Computed values

monoclinic HfO2 in P2_1/c, monoclinic, Mg-Cu pair (Mg_Hf–Cu_i), charge +2, spin 1/2, about C1 symmetry, nucleus: O with 2 Hf at 2.12 to 2.17 Å and 1 Mg at 2.15 Å, with the most spin
functional: DD-PBE0 on HSE06 geometries
isotropic hyperfine interaction with the oxygen-17 nucleus: -41.9 MHz
A_dip(¹⁷O) (A∥ = A_iso + 2A_dip): -119 MHz
¹⁷O nuclear quadrupole coupling e²Qq/h: -14.2 MHz
site spin magnetisation (Voronoi-cell integration): 0.791 electrons

B1 MgO, Li-N pair (Li_Mg–N_O), charge -1, spin 1/2, about C4v symmetry, nucleus: O with 6 Mg at 2.09 to 2.15 Å, 2.97 Å from the atom with the most spin, mean of 4 alike
functional: DD-PBE0 on HSE06 geometries
isotropic hyperfine interaction with the oxygen-17 nucleus: -4.99 MHz
A_dip(¹⁷O) (A∥ = A_iso + 2A_dip): -2.77 MHz
¹⁷O nuclear quadrupole coupling e²Qq/h: -0.10 MHz
site spin magnetisation (Voronoi-cell integration): 0.014 electrons

anatase TiO2 in I4_1/amd, tetragonal, substitutional Co on the Ti site, charge -2, spin 3/2, about C2 symmetry, nucleus: O with 2 Ti at 1.83 to 1.91 Å and 1 Co at 2.03 Å, 2.03 Å from the atom with the most spin, mean of 2 alike
functional: r2SCAN on HSE06 geometries
remark: in a test radical the isotropic part was over 25% off the all-electron value
isotropic hyperfine interaction with the oxygen-17 nucleus: -16.7 MHz
A_dip(¹⁷O) (A∥ = A_iso + 2A_dip): -2.00 MHz

monoclinic ZrO2 in P21/c, Cr on Zr's site, charge -1, spin 3/2, about C1 symmetry, nucleus: O with 1 Cr at 1.93 Å and 2 Zr at 2.02 to 2.14 Å, 1.93 Å from the atom with the most spin
functional: r2SCAN on HSE06 geometries
remark: in a test radical the isotropic part was over 25% off the all-electron value
isotropic hyperfine interaction with the oxygen-17 nucleus: 1.17 MHz
A_dip(¹⁷O) (A∥ = A_iso + 2A_dip): 1.58 MHz

β-Ga2O3, Li-Ti pair (Li_Ga–Ti_Ga), charge 0, spin 1/2, on the Ga site with 4 O at a mean 1.84 Å and the Ga site with 6 O at a mean 2.00 Å, about C1 symmetry, nucleus: O with 2 Ga at 1.89 to 2.01 Å and 1 Li at 1.95 Å, with the most spin
functional: DD-PBE0 on HSE06 geometries
isotropic hyperfine interaction with the oxygen-17 nucleus: -60.8 MHz
A_dip(¹⁷O) (A∥ = A_iso + 2A_dip): -128 MHz
¹⁷O nuclear quadrupole coupling e²Qq/h: -12.8 MHz
site spin magnetisation (Voronoi-cell integration): 0.843 electrons

hexagonal GeO2, substitutional Mg on the Ge site, charge +1, spin 3/2, about C2 symmetry, nucleus: O with 1 Ge at 1.75 Å and 1 Mg at 1.90 Å, 3.06 Å from the atom with the most spin, mean of 2 alike
functional: r2SCAN on HSE06 geometries
remark: a lower, rearranged state exists; the ground state is unsure; in a test radical the isotropic part was over 25% off the all-electron value
isotropic hyperfine interaction with the oxygen-17 nucleus: -17.4 MHz
A_dip(¹⁷O) (A∥ = A_iso + 2A_dip): -23.7 MHz

hexagonal La2O3, Sr-H pair (Sr_La–H_i), charge -1, spin 1/2, about Cs symmetry, nucleus: O with 4 La at 2.34 to 2.45 Å and 1 H at 2.50 Å, 2.5 Å from the atom with the most spin, mean of 3 alike
functional: PBEsol on HSE06 geometries
remark: this charge is never the stable one
isotropic hyperfine interaction with the oxygen-17 nucleus: -7.00 MHz
A_dip(¹⁷O) (A∥ = A_iso + 2A_dip): -9.05 MHz
¹⁷O nuclear quadrupole coupling e²Qq/h: -0.48 MHz
site spin magnetisation (Voronoi-cell integration): 0.055 electrons

alpha-Al2O3 in R-3c, F on O's site next to Zr on Al's site, charge -1, spin 1/2, about C1 symmetry, nucleus: O with 3 Al at 1.81 to 1.98 Å and 1 Zr at 2.15 Å, 2.15 Å from the atom with the most spin
functional: DD-PBE0 on HSE06 geometries
isotropic hyperfine interaction with the oxygen-17 nucleus: -5.62 MHz
A_dip(¹⁷O) (A∥ = A_iso + 2A_dip): -5.82 MHz
¹⁷O nuclear quadrupole coupling e²Qq/h: 2.89 MHz
site spin magnetisation (Voronoi-cell integration): 0.048 electrons

wurtzite ZnO in P63mc, Pd on Zn's site, charge 0, spin 1, about Cs symmetry, nucleus: O with 4 Zn at 1.98 to 2.00 Å, 3.06 Å from the atom with the most spin
functional: DD-PBE0 on HSE06 geometries
isotropic hyperfine interaction with the oxygen-17 nucleus: -5.35 MHz
A_dip(¹⁷O) (A∥ = A_iso + 2A_dip): -1.33 MHz
¹⁷O nuclear quadrupole coupling e²Qq/h: 0.23 MHz
site spin magnetisation (Voronoi-cell integration): 0.017 electrons

ordered Hf0.5Zr0.5O2 in Pc, monoclinic, La-W pair (La_Zr–W_Hf), polar orthorhombic phase, Hf and Zr in alternate (001) planes, charge -3, spin 1, about C1 symmetry, nucleus: O with 1 Hf at 2.02 Å, 1 W at 2.10 Å and 1 La at 2.40 Å, 2.1 Å from the atom with the most spin
functional: HSE06
isotropic hyperfine interaction with the oxygen-17 nucleus: -0.58 MHz
A_dip(¹⁷O) (A∥ = A_iso + 2A_dip): 2.39 MHz
site spin magnetisation (Voronoi-cell integration): 0.085 electrons
p contribution to the site's PAW-sphere spin magnetisation: 0.025 electrons

alpha-quartz SiO2 in P3_221, trigonal, Al-S pair (Al_Si–S_O), charge +2, spin 1/2, about C1 symmetry, nucleus: O with 1 S at 1.58 Å and 1 Si at 1.74 Å, 1.58 Å from the atom with the most spin
functional: r2SCAN on HSE06 geometries
remark: in a test radical the isotropic part was over 25% off the all-electron value
isotropic hyperfine interaction with the oxygen-17 nucleus: -29.9 MHz
A_dip(¹⁷O) (A∥ = A_iso + 2A_dip): -29.8 MHz

zircon (ZrSiO4), La-H pair (La_Zr–H_i), charge -1, spin 1/2, about C1 symmetry, nucleus: O with 1 H at 0.99 Å, 1 Si at 1.68 Å, 1 Zr at 2.36 Å and 1 La at 2.57 Å, 2.36 Å from the atom with the most spin
functional: HSE06
remark: this charge is never the stable one
isotropic hyperfine interaction with the oxygen-17 nucleus: 5.83 MHz
A_dip(¹⁷O) (A∥ = A_iso + 2A_dip): -0.72 MHz
site spin magnetisation (Voronoi-cell integration): 0.026 electrons
s contribution to the site's PAW-sphere spin magnetisation: -0.001 electrons
p contribution to the site's PAW-sphere spin magnetisation: -0.002 electrons

InGaZnO4 in P2/m, W on In's site next to interstitial F, Ga and Zn ordered in rows, charge +1, spin 1/2, on the In site with 6 O at a mean 2.19 Å, about Cs symmetry, nucleus: O with 1 W at 2.02 Å, 1 Zn at 2.08 Å and 2 In at 2.23 to 2.24 Å, 2.02 Å from the atom with the most spin, mean of 2 alike
functional: DD-PBE0 on HSE06 geometries
remark: sensitive to the k-mesh
isotropic hyperfine interaction with the oxygen-17 nucleus: -4.89 MHz
A_dip(¹⁷O) (A∥ = A_iso + 2A_dip): -5.35 MHz
¹⁷O nuclear quadrupole coupling e²Qq/h: 1.57 MHz
site spin magnetisation (Voronoi-cell integration): 0.049 electrons